- GaAs (gallium arsenide), (V_Ga–H_i) defect complex, charge 0, spin 1, about Cs symmetry, nucleus: As with 3 Ga at 2.44 to 2.46 Å, with the most spin, mean of 2 alike: PBEsol on HSE06 geometries (remark: the ground state is unsure; not a gapped ground state in this method) ⁷⁵As NQCC 15.3 MHz, N↑ − N↓ in the atom's Voronoi cell 0.277 electrons